crystal; system; method; remark; result
Se in place of Ge at the interface of NiGe(001) on Ge(001); 1.03×10¹⁴ per cm²; r2SCAN; "a nearly equal site gives another shift; the Fermi level reaches a band edge; an idealized interface; this method failed its lab check"; "electron barrier height 0.25 eV; p-type SBH 0.10 eV"
tetragonal NbP(101)/tetragonal ZrSiO4(100) stack; -; r2SCAN+rVV10 with HSE06 band edges; this method failed a lab check: a barrier's change between two metals on one substrate; "electron Schottky barrier 1.88 eV; hole Schottky barrier 4.61 eV"
BeCu/ZnO(10-10) Schottky junction; -; r2SCAN with HSE06 band edges; this method failed its lab check; "electron Schottky barrier -0.37 eV; hole Schottky barrier 2.87 eV"
Zn substituting for Ga at the Au(001)/GaAs(001) interface; 1.56 × 10¹⁴ atoms per square centimeter; r2SCAN; "an idealized interface; this method failed its lab check on Si and Ge"; "electron barrier height 0.65 eV; p-type SBH 0.31 eV"
V3Pd/CdZnTe2(001) Schottky junction; -; r2SCAN with HSE06 band edges; this method failed its lab check; "electron Schottky barrier 1.12 eV; hole Schottky barrier 0.36 eV"
CuAl/Si(111) Schottky junction; -; r2SCAN with HSE06 band edges; this method failed its lab check; "electron Schottky barrier 0.56 eV; hole Schottky barrier 0.56 eV"
Rh(111) contact to ML MoTe2; -; r2SCAN+rVV10 with HSE06 band edges; this method failed a lab check: a barrier's change between two contacts, against spectra; "electron Schottky barrier 0.802 eV; hole Schottky barrier 0.574 eV"
ML MoTe2 channel with an amorphous Ca0.6Al0.4O1.2 dielectric; -; r2SCAN with hybrid band edges; "a learned potential made the glass; this method failed its lab check"; "conduction band offset ΔE_c (positive if lower in MoTe2) 2.699 eV; valence band offset ΔE_v (positive if lower in Ca0.6Al0.4O1.2) 1.922 eV"
GaAs channel with an amorphous Er0.5Sc0.5O0.91N0.39 dielectric; -; r2SCAN with hybrid band edges; "a learned potential made the glass; this method failed its lab check; 4f levels left out"; "conduction band offset ΔE_c (positive if lower in GaAs) 1.32 eV; valence band offset ΔE_v (positive if lower in Er0.5Sc0.5O0.91N0.39) 1.184 eV"
cubic NbC(100)/monoclinic HfZrO4(001) [ferroelectric hafnia (100)] stack; -; r2SCAN+rVV10 with HSE06 band edges; this method failed a lab check: a barrier's change between two metals on one substrate; "electron Schottky barrier 1.64 eV; hole Schottky barrier 4.08 eV"
cubic NbRh3(110)/cubic Ca3PN(110) stack; -; r2SCAN+rVV10 with HSE06 band edges; this method failed a lab check: a barrier's change between two metals on one substrate; "electron Schottky barrier 0.84 eV; hole Schottky barrier 0.78 eV"
BePd/3C-SiC(001) Schottky junction; -; r2SCAN with HSE06 band edges; this method failed its lab check; "electron Schottky barrier 0.57 eV; hole Schottky barrier 1.65 eV"
Hf2Ga3/ZnO(0001) Schottky junction; -; r2SCAN with HSE06 band edges; this method failed its lab check; "electron Schottky barrier 0.04 eV; hole Schottky barrier 2.46 eV"
Co(0001) contact to ML GeSe; -; r2SCAN+rVV10 with HSE06 band edges; "the sheet didn't stay whole; this method failed a lab check: a barrier's change between two contacts, against spectra"; "electron Schottky barrier 0.972 eV; hole Schottky barrier 0.898 eV"
orthorhombic WP2(010)/triclinic HfZrO4(001) [baddeleyite (001)] stack; -; r2SCAN+rVV10 with HSE06 band edges; this method failed a lab check: a barrier's change between two metals on one substrate; "electron Schottky barrier 1.55 eV; hole Schottky barrier 3.82 eV"
Pb(111) deposited on BaF2(111); -; r2SCAN+rVV10 with HSE06 band edges; -; electron Schottky barrier 3.52 eV
Cu/BAs(001) Schottky junction; -; r2SCAN with HSE06 band edges; "this method failed a lab check: a barrier's change between two contacts on one III–V crystal; this method failed a lab check: a barrier's change between two nitrides or other such compounds on Si or Ge"; "electron Schottky barrier 1.43 eV; hole Schottky barrier 0.33 eV"
P-6m2 MoC(11-20) on Pna21 BeSiN2(010); -; r2SCAN+rVV10 with HSE06 band edges; this method failed a lab check: a barrier's change between two metals on one substrate; "electron Schottky barrier 2.90 eV; hole Schottky barrier 3.60 eV"
cubic V3Ge(100)/cubic CdO(100) stack; -; r2SCAN+rVV10 with HSE06 band edges; this method failed a lab check: a barrier's change between two metals on one substrate; "electron Schottky barrier -1.58 eV; hole Schottky barrier 2.46 eV"
Re2P/AlGaN2(000-1) Schottky junction; -; r2SCAN with HSE06 band edges; this method failed its lab check; "electron Schottky barrier 1.49 eV; hole Schottky barrier 2.69 eV"
I4/mcm CuAl2(110) on R-3 ZnSnF6(01-12); -; r2SCAN+rVV10 with HSE06 band edges; this method failed a lab check: a barrier's change between two metals on one substrate; "electron Schottky barrier 0.40 eV; hole Schottky barrier 5.93 eV"
C49-TiSi2(131)/Si(111):B_Si, interface site; 1.3 × 10¹⁴ atoms per square centimeter; r2SCAN; "another sort of site lies lower; an idealized interface; this method failed its lab check"; "electron barrier height 0.71 eV; p-type SBH 0.07 eV"
Ta5B6/c-BN(001) Schottky junction; -; r2SCAN with HSE06 band edges; this method failed its lab check; "electron Schottky barrier 3.09 eV; hole Schottky barrier 2.69 eV"
rhombohedral Ti5Al2C3(0001)/monoclinic Cu2GeSe3(010) stack; -; r2SCAN+rVV10 with HSE06 band edges; this method failed a lab check: a barrier's change between two metals on one substrate; "electron Schottky barrier -0.19 eV; hole Schottky barrier 0.68 eV"
ReSi/Si(001) Schottky junction; -; r2SCAN with HSE06 band edges; this method failed its lab check; "electron Schottky barrier 0.66 eV; hole Schottky barrier 0.46 eV"
Ho on BeTe(001); -; r2SCAN with HSE06 band edges; "this method failed a lab check: a barrier's change between two contacts on one III–V crystal; this method failed a lab check: a barrier's change between two nitrides or other such compounds on Si or Ge; 4f levels left out"; "electron Schottky barrier 0.90 eV; hole Schottky barrier 1.51 eV"
cubic Ta(110)/cubic GaSb(110) stack; -; r2SCAN+rVV10 with HSE06 band edges; this method failed a lab check: a barrier's change between two metals on one substrate; "electron Schottky barrier 0.29 eV; hole Schottky barrier 0.33 eV"
cubic Ta(110)/cubic Cu3VSe4(110) stack; -; r2SCAN+rVV10 with HSE06 band edges; this method failed a lab check: a barrier's change between two metals on one substrate; "electron Schottky barrier 0.35 eV; hole Schottky barrier 1.35 eV"
hexagonal Nb4AlC3(0001)/hexagonal WS2(0001) stack; -; r2SCAN+rVV10 with HSE06 band edges; this method failed a lab check: a barrier's change between two metals on one substrate; "electron Schottky barrier 0.61 eV; hole Schottky barrier 0.89 eV"
Mg/CdSe(000-1) Schottky junction; -; r2SCAN with HSE06 band edges; "this method failed a lab check: a barrier's change between two contacts on one III–V crystal; this method failed a lab check: a barrier's change between two nitrides or other such compounds on Si or Ge"; "electron Schottky barrier -0.23 eV; hole Schottky barrier 1.65 eV"
LaSe/AlGaN2(000-1) Schottky junction; -; r2SCAN with HSE06 band edges; this method failed its lab check; "electron Schottky barrier 2.53 eV; hole Schottky barrier 1.66 eV"
Ir2Si/GaSb(110) Schottky junction; -; r2SCAN with HSE06 band edges; this method failed its lab check; "electron Schottky barrier 0.23 eV; hole Schottky barrier 0.30 eV"